| crystal | case | method | remark | ΔSBH for electrons (positive = increase in effective work function) [eV] |
|---|---|---|---|---|
| oxygen vacancy in a stack of (001)-oriented monoclinic HfO2 between two TiN(111) electrodes | N = 6.3×10¹³ cm⁻², 0.9 Å from the electrode's outermost plane at interface 2, site with 1 Hf and 3 Ti bonds | PBEsol | one site in one model; the oxide holds a little charge at the Fermi level; only its sign was checked against measurements | 0.01 |